Simulation summary

When Al on Ga's site next to Zn on Ga's site in beta-Ga2O3 (C2/m) (charge +1, spin 1, on the Ga site with 4 O at a mean 1.84 Å and the Ga site with 6 O at a mean 2.00 Å, about C1 symmetry, nucleus: Ga with 4 O at 1.81 to 1.91 Å, 4.82 Å from the atom with the most spin) is calculated with DD-PBE0 on HSE06 geometries (remark: the isotropic part lacks core polarization), the isotropic ⁶⁹Ga hyperfine coupling a is -31.1 MHz and the axial ⁶⁹Ga hyperfine coupling b (A∥ = a + 2b) is 0.42 MHz.
When a Ga vacancy near the SiO<sub>2</sub>/Al<sub>0.25</sub>Ga<sub>0.75</sub>N interface, polar faces (1.2 Å into the Al0.25Ga0.75N from interface 2, the N face, (000-1), of Al0.25Ga0.75N against SiO2, at a site bonded to 4 N) is calculated with HSE06 (remark: one site in one model; the defect moves or rebonds away from this site; this method missed its lab check), the isotropic N-14 hyperfine coupling of the atom with the most spin (charge state -1) is 14.8 MHz.